r2SCAN+rVV10 run on BaPdAs (P2_13) finished: formation energy = -1.07 eV/atom
optB86b-vdW run on NaOs2O2Br6 (Immm) finished: formation energy = -0.70 eV/atom
PBEsol run on ordered LiBa0.75Sr0.25F3 (Im-3m) finished: formation energy = -3.51 eV/atom
r2SCAN run on Na2CuNbS4 (P-42m) finished: formation energy = -1.08 eV/atom
r2SCAN+rVV10 run on UV2O8 (Pnma) finished: formation energy = -2.78 eV/atom
r2SCAN run on ThZn4 (I4/mmm) finished: formation energy = -0.34 eV/atom
r2SCAN run on CaPd2As2 (I4/mmm) finished: formation energy = -0.80 eV/atom
r2SCAN run on AlTaO4 (P2/c) finished: formation energy = -3.20 eV/atom
r2SCAN+rVV10 run on RbCl3 (P4/mmm) finished: formation energy = -1.22 eV/atom
rev-vdW-DF2 run on Sn2(BF4)F3 (P31m) finished: formation energy = -2.55 eV/atom
r2SCAN run on LiCoNiAl4 (P4/mmm) finished: formation energy = -0.38 eV/atom
r2SCAN+rVV10 run on orthorhombic GeSe finished: formation energy = -0.20 eV/atom [experimental value: formation enthalpy -0.261 eV/atom (298.15 K, fluorine combustion calorimetry)]